DFT results

## Ag2GaInTe4 in I-42m, #121
r2SCAN+rVV10 results
normalized first moment of the occupied Ga 4s projected density of states about the VBM: -7.42 eV
occupation n_4p per Ga atom: 1.9
occupation n_5s per Te atom: 1.7
normalized first moment of the occupied Te 5s projected density of states about the VBM: -11.50 eV
occupation n_5p per Te atom: 4.5
normalized first moment of the occupied Te 5p projected density of states about the VBM: -2.85 eV